When Ni8P in I4/mmm is calculated with r2SCAN meta-GGA, the abs. cross section per particle volume (small sphere in water, 400–700 nm) is 16 μm²/μm³ and the abs. cross section per particle volume (small sphere in water, 700–1350 nm) is 3.4 μm²/μm³.

We ran r2SCAN+rVV10 on CrC3N3H6S6 in R-3, no. 148 and found that its shortest N–H distance is 1.01 Å, its shortest C–N distance is 1.32 Å, its shortest C–S distance is 1.71 Å and its shortest Cr–S distance is 2.40 Å.